Simulation summary

Crystal; Space group; System; Method; Remark; Mean electron mass [electron masses]; lab value
Au1 O2 Rh1; No. 166; -; BLYP; -; 0.49; -
In2 N6 Sc3 Y1; No. 38; under biaxial strain of -3.6% in the (001) plane; rSCAN; doubtful; 0.36; -
MnAt2; C2/m; -; HSE06+D3(BJ); -; 0.19; -
Au1 Cs3 P1 Rb2 Sb1; No. 160; -; MS0; -; 0.26; -
PbZn3S4; R3m; on the lattice of PbZn3Se4; r2SCAN; -; 0.86; -
Ca6SO2Br6; P-31m; -; MGGAC; -; 0.83; -
C20H10N4O2; No. 2; -; rVV10; -; 1.91; -
delta-GaSe; -; -; r2SCAN+D3(BJ); -; 0.14; GaSe (phase not stated): electron mass = 0.5 m_e (in the basal plane)